Computed values

Crystal & Case & Theory & Remark & Result \\
\hline
barrier-top configuration for B diffusion into stepped Ru(10-15) & 1.0 B atoms per nm², between the lowest-energy surface and subsurface (depth ≤ 2.15 Å) sites & rev-vdW-DF2 & the highest saddle may be that of a move along the surface; the saddle leads to a state with a displaced host atom & wavenumber ν̃ of the lower of two localised B modes across the path in a static lattice 278 cm^-1; frozen-host vibration frequency of the boron atom for the harder of its two modes transverse to the path 682 cm^-1 \\
atomic B on the Si-terminated hexagonal MoSi2(10-11) surface & 1.4 × 10¹⁴ B atoms/cm², lowest-energy position & rev-vdW-DF2 & - & lowest of the three vibrational frequencies of B (host atoms fixed) 356 cm^-1; middle of the three vibrational frequencies of B (host atoms fixed) 590 cm^-1; B vibrational frequency (highest of three modes, frozen lattice) 768 cm^-1 \\